DFT results

[DFT (r2SCAN)] (1 1 0) ZnAgSr2 surface in No. 123, 5.4 Å thick film: mean nearest-neighbour distance = 3.152 Å, film thickness t from the outermost nuclear positions = 2.976 Å, closest atom–atom distance = 3.147 Å
[DFT (r2SCAN)] Zr2Nb2Pd in I4/mmm, (101) surface, 6.5 Å film: mean nearest-neighbour distance = 2.736 Å, film thickness t from the outermost nuclear positions = 5.445 Å, closest atom–atom distance = 2.691 Å
[DFT-PBEsol] Rh6CoPt2, (100) film, about 11 Å thick (on the ordered crystal's own axes), with Ru for the outermost Rh: mean nearest-neighbour distance = 2.579 Å, thickness between the outermost atoms = 9.780 Å, dNN between a substituted site and the rest of the film = 2.471 Å
[DFT-PBEsol] (10-11) AsTe2 surface in No. 164, 15.0 Å thick film: mean nearest-neighbour distance = 2.783 Å, film thickness t from the outermost nuclear positions = 13.68 Å, closest atom–atom distance = 2.677 Å
[DFT-PBEsol] Sc2Sb, thin film exposing the (101) face, about 7 Å thick, with yttrium in place of the outermost scandium: mean nearest-neighbour distance = 2.962 Å, thickness between the outermost atoms = 6.471 Å, dNN between a substituted site and the rest of the film = 2.895 Å
[DFT (r2SCAN)] Ta4CoSi in I422, (100) surface, 12.2 Å film: mean nearest-neighbour distance = 2.541 Å, film thickness t from the outermost nuclear positions = 10.74 Å, closest atom–atom distance = 2.444 Å
[DFT-PBEsol] (10-10) Y3Se2 surface in No. 167, 7.9 Å thick film: mean nearest-neighbour distance = 2.724 Å, film thickness t from the outermost nuclear positions = 6.610 Å, closest atom–atom distance = 2.669 Å
[DFT-PBEsol] CrCoP in Pnma, (001) surface, 6.6 Å film: mean nearest-neighbour distance = 2.226 Å, film thickness t from the outermost nuclear positions = 5.301 Å, closest atom–atom distance = 2.146 Å